Relaxed structures from a DFT study of Se on Ge's site at the perfect screw dislocation in Ge (Fd-3m)

They can include metastable forms and reference structures, such as a clean host or a free molecule. Learned potentials proposed many of the starting structures, and made any amorphous part.

The defect in the dipole's cell (Ge575Se), relaxed in r2SCAN:
576
Lattice="21.2816 -19.7002 2.0054 20.7081 19.7002 -2.014 0 0 16.0607" pbc="T T T"
Ge 30.173 10.25 -1.01
Ge 27.841 9.474 -0.777
Ge 13.866 6.908 -0.655
Ge 13.87 9.368 -0.719
Ge 25.52 6.198 -0.565
Ge 16.187 10.211 -0.579
Ge 23.176 10.287 -0.568
Ge 25.489 13.589 -0.61
Ge 18.554 6.139 -0.485
Ge 20.868 6.985 -0.477
Ge 20.857 9.444 -0.522
Ge 16.184 12.672 -0.543
Ge 23.168 12.748 -0.515
Ge 18.5 13.511 -0.469
Ge 18.586 3.682 -0.339
Ge 18.473 15.97 -0.332
Ge 20.78 16.824 -0.312
Ge 20.715 19.28 -0.055
Ge 16.449 0.38 -0.028
Ge 40.803 0.405 0.007
Ge 14.191 -0.474 0.052
Ge 5.841 0.473 0.086
Ge 25.773 -3.63 0.422
Ge 14.116 -2.938 0.376
Ge 5.715 2.922 0.375
Ge 36.061 3.622 0.388
Ge 33.734 2.766 0.516
Ge 28.124 -2.812 0.592
Ge 8.048 3.673 0.631
Ge 11.827 -6.297 0.745
Ge 11.837 -3.877 0.668
Ge 8.046 6.153 0.736
Ge 30.457 -6.957 0.891
Ge 31.355 6.957 0.869
Ge 31.359 9.422 0.943
Ge 30.461 -9.428 0.961
Ge 10.359 9.425 1.017
Ge 9.473 -6.989 1.08
Ge 10.36 6.956 1.095
Ge 32.764 -6.132 1.237
Ge 29.014 6.226 1.191
Ge 12.694 10.205 1.238
Ge 29.013 3.785 1.293
Ge 26.677 10.287 1.279
Ge 26.676 12.756 1.344
Ge 32.743 -3.639 1.368
Ge 7.066 -2.776 1.437
Ge 12.753 2.799 1.408
Ge 15.051 6.107 1.4
Ge 17.361 9.404 1.444
Ge 24.35 9.472 1.421
Ge 22.04 6.17 1.537
Ge 17.37 6.945 1.494
Ge 24.356 7.012 1.457
Ge 19.679 10.246 1.485
Ge 19.669 12.704 1.53
Ge 15.008 13.492 1.451
Ge 21.982 13.547 1.517
Ge 4.752 -3.643 1.561
Ge 35.091 -2.93 1.595
Ge 26.709 2.917 1.583
Ge 15.071 3.646 1.553
Ge 10.756 -0.568 1.676
Ge 19.761 2.858 1.704
Ge 22.068 3.71 1.678
Ge 21.951 16.005 1.662
Ge 34.925 -0.487 1.896
Ge 17.541 -0.454 2.041
Ge 24.442 -0.387 1.997
Ge 2.29 0.44 1.987
Ge 12.972 0.37 1.966
Ge 19.842 0.404 1.989
Ge 37.263 0.374 1.988
Ge 26.73 0.472 2.012
Ge 6.978 -0.34 2.115
Ge 20.038 -16.839 2.273
Ge 22.344 -15.983 2.296
Ge 22.247 -3.692 2.31
Ge 17.596 -2.911 2.282
Ge 37.242 2.822 2.349
Ge 22.321 -13.524 2.433
Ge 19.958 -6.998 2.441
Ge 15.288 -3.757 2.385
Ge 24.556 -2.836 2.366
Ge 4.543 3.742 2.388
Ge 17.653 -12.766 2.472
Ge 24.636 -12.682 2.511
Ge 17.647 -10.304 2.526
Ge 24.635 -10.22 2.548
Ge 19.966 -9.459 2.484
Ge 15.3 -6.215 2.523
Ge 22.273 -6.152 2.455
Ge 15.329 -13.609 2.561
Ge 26.96 -6.911 2.634
Ge 10.626 -2.894 2.614
Ge 12.985 -9.503 2.731
Ge 26.952 -9.372 2.691
Ge 12.988 -7.051 2.738
Ge 32.502 3.593 2.66
Ge 29.295 -6.103 2.838
Ge 29.333 -3.623 2.755
Ge 9.201 3.008 2.765
Ge 32.531 6.072 2.796
Ge 30.078 0.342 2.998
Ge 9.106 0.597 3.049
Ge 30.177 10.256 3.009
Ge 33.974 -7.038 3.24
Ge 8.3 -6.132 3.16
Ge 30.182 2.803 3.19
Ge 11.549 6.116 3.173
Ge 8.316 -3.657 3.282
Ge 11.553 3.645 3.317
Ge 27.852 6.993 3.265
Ge 13.864 9.399 3.298
Ge 27.85 9.46 3.255
Ge 31.632 -2.829 3.434
Ge 13.873 6.934 3.363
Ge 16.189 10.217 3.434
Ge 23.171 10.279 3.443
Ge 25.483 13.577 3.391
Ge 18.545 6.132 3.526
Ge 25.524 6.196 3.458
Ge 20.861 6.978 3.533
Ge 20.853 9.437 3.489
Ge 16.181 12.676 3.468
Ge 23.164 12.739 3.495
Ge 18.496 13.519 3.545
Ge 36.272 -3.749 3.6
Ge 3.546 -2.837 3.628
Ge 16.263 2.819 3.62
Ge 25.543 3.739 3.594
Ge 38.582 -2.909 3.697
Ge 23.237 2.892 3.707
Ge 18.575 3.672 3.67
Ge 18.472 15.978 3.682
Ge 20.777 16.828 3.705
Ge 38.52 -0.451 3.933
Ge 3.382 -0.392 3.981
Ge 21.017 -0.422 4.019
Ge 16.309 0.372 3.993
Ge 23.306 0.437 3.988
Ge 40.827 0.403 3.986
Ge 20.698 19.282 3.98
Ge 13.99 -0.49 4.101
Ge 27.983 -0.331 4.052
Ge 33.912 0.349 4.057
Ge 5.639 0.459 4.064
Ge 23.521 -16.807 4.275
Ge 18.852 -16.03 4.312
Ge 18.765 -3.733 4.305
Ge 21.072 -2.877 4.284
Ge 21.145 -12.724 4.45
Ge 18.789 -6.192 4.442
Ge 25.74 -3.655 4.444
Ge 14.113 -2.94 4.389
Ge 5.713 2.923 4.39
Ge 36.058 3.641 4.424
Ge 18.828 -13.57 4.458
Ge 25.807 -13.501 4.522
Ge 21.137 -10.263 4.495
Ge 23.455 -9.422 4.54
Ge 16.473 -7.034 4.517
Ge 23.447 -6.961 4.491
Ge 31.702 -0.54 4.53
Ge 14.152 -12.806 4.62
Ge 16.474 -9.496 4.55
Ge 25.763 -6.117 4.594
Ge 11.78 -3.691 4.643
Ge 28.039 -2.78 4.593
Ge 33.745 2.786 4.563
Ge 28.128 -12.685 4.698
Ge 14.158 -10.346 4.688
Ge 28.13 -10.227 4.715
Ge 11.781 -6.172 4.746
Ge 7.992 3.86 4.686
Ge 8.001 6.28 4.766
Ge 30.471 -6.984 4.907
Ge 31.348 6.932 4.87
Ge 30.458 -9.445 4.973
Ge 10.366 9.427 5.034
Ge 31.355 9.403 4.953
Ge 9.467 -6.975 5.105
Ge 10.356 6.967 5.104
Ge 32.827 -6.302 5.247
Ge 29.035 6.118 5.226
Ge 32.84 -3.886 5.332
Ge 29.044 3.631 5.285
Ge 12.699 10.198 5.288
Ge 26.662 10.305 5.284
Ge 7.075 -2.816 5.418
Ge 15.048 6.094 5.414
Ge 24.343 9.471 5.435
Ge 26.659 12.764 5.357
Ge 12.763 2.761 5.454
Ge 22.032 6.172 5.55
Ge 17.368 6.939 5.509
Ge 24.346 7.012 5.469
Ge 17.361 9.401 5.457
Ge 19.68 10.245 5.497
Ge 19.672 12.706 5.54
Ge 15.02 13.48 5.477
Ge 21.989 13.552 5.528
Ge 4.756 -3.662 5.561
Ge 35.112 -2.939 5.622
Ge 26.706 2.905 5.61
Ge 15.079 3.625 5.571
Ge 9.073 0.551 5.69
Ge 19.751 2.859 5.714
Ge 22.057 3.713 5.687
Ge 21.961 16.013 5.672
Ge 35.187 -0.474 5.941
Ge 17.54 -0.457 6.002
Ge 6.857 -0.388 5.978
Ge 24.453 -0.397 6.044
Ge 2.29 0.438 6.05
Ge 19.825 0.403 5.971
Ge 37.444 0.375 6.013
Ge 26.744 0.458 5.979
Ge 12.854 0.326 6.129
Ge 20.041 -16.844 6.279
Ge 22.348 -15.994 6.304
Ge 22.237 -3.695 6.333
Ge 17.587 -2.912 6.286
Ge 22.324 -13.535 6.445
Ge 15.283 -3.762 6.402
Ge 24.544 -2.844 6.387
Ge 37.277 2.819 6.354
Ge 4.541 3.74 6.399
Ge 17.654 -12.758 6.491
Ge 24.639 -12.693 6.526
Ge 17.647 -10.299 6.543
Ge 19.965 -9.457 6.503
Ge 19.955 -6.998 6.462
Ge 15.299 -6.221 6.529
Ge 22.269 -6.154 6.473
Ge 15.336 -13.6 6.591
Ge 24.631 -10.235 6.562
Ge 26.949 -6.956 6.637
Ge 9.202 2.874 6.632
Ge 12.975 -9.504 6.714
Ge 26.956 -9.421 6.699
Ge 12.978 -7.042 6.702
Ge 29.272 -3.676 6.703
Ge 32.504 3.621 6.691
Ge 29.275 -6.143 6.84
Ge 10.628 -3.022 6.776
Ge 32.522 6.098 6.816
Ge 30.171 10.248 7.015
Ge 31.785 -0.654 7.084
Ge 10.726 -0.613 7.062
Ge 8.279 -6.129 7.182
Ge 11.529 6.109 7.183
Ge 27.83 7.025 7.226
Ge 27.837 9.476 7.244
Ge 33.987 -7.052 7.308
Ge 8.277 -3.659 7.328
Ge 31.633 -3.065 7.272
Ge 30.188 2.848 7.328
Ge 11.512 3.635 7.301
Ge 13.874 9.359 7.317
Ge 13.868 6.902 7.378
Ge 25.486 13.593 7.413
Ge 18.551 6.141 7.543
Ge 25.516 6.199 7.467
Ge 20.864 6.986 7.549
Ge 20.855 9.446 7.506
Ge 16.19 10.204 7.453
Ge 23.173 10.289 7.458
Ge 16.191 12.664 7.487
Ge 23.166 12.75 7.513
Ge 36.293 -3.763 7.611
Ge 3.566 -2.837 7.633
Ge 16.279 2.827 7.646
Ge 25.528 3.743 7.601
Ge 18.504 13.508 7.562
Ge 38.594 -2.912 7.724
Ge 23.221 2.894 7.715
Ge 18.583 3.683 7.689
Ge 18.483 15.967 7.7
Ge 20.787 16.823 7.72
Ge 33.897 0.315 7.933
Ge 38.556 -0.458 7.996
Ge 3.519 -0.39 8.004
Ge 20.954 -0.423 8.03
Ge 16.45 0.381 7.999
Ge 23.242 0.438 7.984
Ge 40.83 0.407 8.028
Ge 20.724 19.279 7.976
Ge 14.192 -0.474 8.08
Ge 27.841 -0.398 8.058
Ge 5.838 0.473 8.114
Ge 23.515 -16.805 8.298
Ge 18.872 -16.021 8.325
Ge 18.75 -3.729 8.32
Ge 21.054 -2.877 8.298
Ge 30.064 0.536 8.32
Ge 14.116 -2.938 8.404
Ge 5.714 2.921 8.404
Ge 36.077 3.626 8.422
Ge 18.839 -13.564 8.469
Ge 25.809 -13.502 8.546
Ge 21.153 -12.721 8.461
Ge 21.142 -10.263 8.507
Ge 16.463 -7.033 8.535
Ge 23.448 -6.963 8.504
Ge 18.777 -6.188 8.457
Ge 25.742 -3.669 8.451
Ge 33.765 2.757 8.54
Ge 14.145 -12.781 8.638
Ge 16.47 -9.492 8.567
Ge 23.458 -9.421 8.553
Ge 25.768 -6.13 8.6
Ge 28.06 -2.826 8.602
Ge 14.144 -10.312 8.701
Ge 11.837 -3.877 8.697
Ge 8.047 3.671 8.662
Ge 28.122 -12.667 8.766
Ge 28.126 -10.214 8.761
Ge 11.826 -6.297 8.773
Ge 8.046 6.15 8.767
Ge 30.468 -6.98 8.915
Ge 31.348 6.97 8.888
Ge 30.464 -9.445 8.991
Ge 31.358 9.431 8.971
Ge 9.473 -6.99 9.108
Ge 10.361 6.951 9.128
Ge 10.362 9.417 9.05
Ge 28.994 6.276 9.217
Ge 32.795 -6.209 9.272
Ge 28.982 3.853 9.265
Ge 12.7 10.186 9.283
Ge 26.669 10.304 9.295
Ge 32.801 -3.748 9.365
Ge 12.753 2.8 9.439
Ge 15.051 6.107 9.436
Ge 24.346 9.479 9.449
Ge 26.672 12.767 9.367
Ge 7.065 -2.775 9.466
Ge 17.371 6.943 9.527
Ge 24.347 7.021 9.48
Ge 17.363 9.402 9.478
Ge 19.679 10.245 9.517
Ge 15.019 13.477 9.486
Ge 21.983 13.548 9.549
Ge 4.749 -3.639 9.587
Ge 35.121 -2.949 9.623
Ge 26.704 2.922 9.608
Ge 15.072 3.646 9.586
Ge 22.034 6.174 9.567
Ge 19.669 12.703 9.564
Ge 10.757 -0.567 9.704
Ge 19.753 2.86 9.734
Ge 22.057 3.715 9.704
Ge 21.951 16.005 9.696
Ge 35.068 -0.495 9.911
Ge 24.373 -0.396 10.034
Ge 2.296 0.44 10.019
Ge 12.973 0.371 9.996
Ge 19.824 0.407 10.027
Ge 37.361 0.374 10.016
Ge 26.632 0.461 9.963
Ge 17.529 -0.453 10.077
Ge 6.974 -0.34 10.144
Ge 20.047 -16.839 10.298
Ge 22.35 -15.982 10.324
Ge 22.231 -3.698 10.341
Ge 17.592 -2.91 10.314
Ge 15.285 -3.755 10.416
Ge 24.536 -2.843 10.386
Ge 37.273 2.823 10.371
Ge 4.545 3.743 10.419
Ge 22.322 -13.524 10.462
Ge 17.658 -12.763 10.503
Ge 24.637 -12.684 10.542
Ge 19.966 -9.46 10.515
Ge 19.954 -7 10.472
Ge 22.268 -6.156 10.484
Ge 15.339 -13.606 10.591
Ge 17.648 -10.303 10.556
Ge 24.634 -10.223 10.577
Ge 15.3 -6.213 10.553
Ge 10.626 -2.893 10.643
Ge 26.951 -9.38 10.721
Ge 26.955 -6.923 10.656
Ge 29.308 -3.657 10.728
Ge 32.556 3.654 10.661
Ge 12.984 -9.497 10.759
Ge 12.987 -7.047 10.769
Ge 9.201 3.007 10.796
Ge 32.546 6.121 10.817
Ge 29.294 -6.13 10.854
Ge 30.081 0.611 10.925
Ge 30.174 10.27 11.035
Ge 9.104 0.597 11.078
Ge 8.299 -6.129 11.187
Ge 30.201 3.02 11.18
Ge 11.549 6.115 11.208
Ge 33.988 -7.063 11.287
Ge 8.316 -3.655 11.31
Ge 11.552 3.644 11.35
Ge 27.826 7.053 11.27
Ge 13.865 9.397 11.343
Ge 27.836 9.502 11.278
Ge 31.636 -2.932 11.357
Ge 13.873 6.932 11.403
Ge 25.485 13.577 11.423
Ge 25.515 6.21 11.481
Ge 20.853 9.438 11.522
Ge 16.19 10.214 11.471
Ge 23.171 10.281 11.475
Ge 16.182 12.673 11.507
Ge 23.165 12.74 11.528
Ge 36.287 -3.766 11.627
Ge 25.525 3.752 11.601
Ge 18.544 6.133 11.56
Ge 20.859 6.979 11.565
Ge 18.497 13.517 11.581
Ge 38.593 -2.914 11.731
Ge 3.547 -2.838 11.661
Ge 16.262 2.819 11.654
Ge 23.225 2.899 11.732
Ge 18.573 3.673 11.704
Ge 18.47 15.976 11.722
Ge 20.776 16.827 11.741
Ge 27.975 -0.339 11.908
Ge 38.558 -0.456 11.977
Ge 3.381 -0.393 12.017
Ge 16.305 0.373 12.03
Ge 23.284 0.446 12.024
Ge 34.022 0.376 12
Ge 40.852 0.403 12.028
Ge 20.699 19.281 12.028
Ge 13.987 -0.489 12.135
Ge 21.003 -0.419 12.059
Ge 5.639 0.459 12.098
Ge 31.806 -0.583 12.15
Ge 23.523 -16.806 12.306
Ge 18.874 -16.024 12.342
Ge 18.764 -3.729 12.338
Ge 21.07 -2.874 12.317
Ge 14.112 -2.937 12.421
Ge 5.713 2.923 12.422
Ge 36.09 3.65 12.441
Ge 18.838 -13.564 12.487
Ge 21.154 -12.717 12.481
Ge 21.143 -10.256 12.525
Ge 16.476 -7.027 12.548
Ge 23.454 -6.951 12.518
Ge 18.791 -6.187 12.473
Ge 25.742 -3.638 12.458
Ge 25.808 -13.5 12.553
Ge 14.169 -12.782 12.646
Ge 16.481 -9.486 12.58
Ge 23.462 -9.414 12.569
Ge 25.775 -6.106 12.617
Ge 28.06 -2.775 12.575
Ge 33.777 2.802 12.552
Ge 28.129 -12.684 12.729
Ge 14.166 -10.327 12.717
Ge 28.13 -10.226 12.745
Ge 11.78 -3.687 12.674
Ge 7.992 3.861 12.718
Ge 11.781 -6.166 12.775
Ge 8.002 6.282 12.798
Ge 30.467 -6.983 12.932
Ge 31.357 6.965 12.892
Ge 30.459 -9.445 13.003
Ge 31.357 9.428 12.98
Ge 9.467 -6.965 13.134
Ge 10.356 6.973 13.136
Ge 10.363 9.435 13.067
Ge 28.994 3.764 13.233
Ge 29.021 6.219 13.225
Ge 32.818 -6.285 13.271
Ge 12.69 10.222 13.322
Ge 26.661 10.31 13.323
Ge 32.821 -3.859 13.351
Ge 7.076 -2.816 13.449
Ge 15.049 6.091 13.449
Ge 26.659 12.767 13.394
Ge 12.763 2.76 13.486
Ge 17.368 6.938 13.544
Ge 24.346 7.015 13.499
Ge 17.363 9.401 13.492
Ge 24.343 9.474 13.467
Ge 19.681 10.244 13.531
Ge 15.011 13.49 13.509
Ge 4.758 -3.662 13.594
Ge 35.111 -2.944 13.633
Ge 26.699 2.943 13.613
Ge 15.08 3.624 13.606
Ge 22.032 6.174 13.582
Ge 19.674 12.705 13.575
Ge 21.99 13.551 13.562
Ge 9.073 0.551 13.721
Ge 19.752 2.86 13.747
Ge 22.057 3.716 13.719
Ge 21.961 16.011 13.707
Ge 35.187 -0.481 13.948
Ge 26.828 0.494 13.915
Ge 17.54 -0.455 14.039
Ge 6.858 -0.388 14.011
Ge 24.509 -0.377 14.043
Ge 19.825 0.405 14.012
Ge 37.447 0.377 14.038
Ge 2.291 0.437 14.09
Ge 12.852 0.325 14.163
Ge 20.05 -16.843 14.313
Ge 22.355 -15.991 14.338
Ge 17.589 -2.909 14.319
Ge 15.284 -3.758 14.434
Ge 22.253 -3.682 14.361
Ge 24.567 -2.824 14.412
Ge 37.278 2.821 14.386
Ge 4.542 3.742 14.432
Ge 22.329 -13.531 14.477
Ge 17.664 -12.751 14.52
Ge 19.973 -9.449 14.533
Ge 19.964 -6.989 14.492
Ge 22.282 -6.142 14.503
Ge 15.345 -13.589 14.615
Ge 24.644 -12.687 14.558
Ge 17.654 -10.291 14.573
Ge 24.635 -10.228 14.592
Ge 15.302 -6.216 14.56
Ge 12.98 -9.491 14.742
Ge 26.96 -9.412 14.73
Ge 12.98 -7.032 14.732
Ge 26.952 -6.944 14.665
Ge 29.26 -3.66 14.707
Ge 31.788 -0.605 14.714
Ge 9.202 2.875 14.663
Ge 32.557 3.649 14.681
Ge 10.628 -3.021 14.808
Ge 32.526 6.126 14.839
Ge 29.277 -6.131 14.865
Ge 10.725 -0.612 15.096
Ge 8.279 -6.128 15.214
Ge 30.181 3.065 15.225
Ge 11.528 6.111 15.213
Ge 33.968 -7.016 15.347
Ge 31.59 -2.986 15.264
Ge 11.512 3.637 15.332
Ge 27.836 7.021 15.276
Ge 8.277 -3.658 15.36
Ge 36.27 -3.753 15.646
Ge 25.536 3.742 15.635
Ge 3.567 -2.84 15.667
Ge 16.282 2.825 15.678
Ge 23.229 2.895 15.743
Ge 38.576 -2.908 15.756
Ge 33.832 0.344 15.884
Ge 38.516 -0.455 16.045
Ge 3.523 -0.392 16.04
Ge 23.297 0.44 16.008
Se 30.12 0.675 15.953
Ge 20.992 -0.418 16.053
Ge 27.83 -0.383 16.058
Ge 23.516 -16.805 16.333
Ge 18.76 -3.724 16.349
Ge 21.068 -2.872 16.329
Ge 18.874 -16.019 16.356
Ge 18.842 -13.561 16.501
Ge 21.157 -12.715 16.492
Ge 21.148 -10.254 16.539
Ge 23.463 -6.945 16.536
Ge 18.783 -6.184 16.487
Ge 25.811 -13.499 16.578
Ge 16.475 -9.487 16.596
Ge 23.467 -9.409 16.584
Ge 16.467 -7.028 16.565
Ge 25.789 -6.104 16.633
Ge 14.154 -12.77 16.663
Ge 14.147 -10.303 16.729
Ge 28.124 -12.661 16.796
Ge 28.126 -10.206 16.792
